Q: What does r2SCAN+rVV10 give for CrMo2Te4Se2 [R3m, #160]?
A: The shear modulus is 27.2 GPa, the Young's modulus is 67.6 GPa, the Poisson ratio is 0.24, the density is 7.12 g/cm³, the hydrostatic bulk modulus is 38.3 GPa and the universal anisotropy index is 2.0.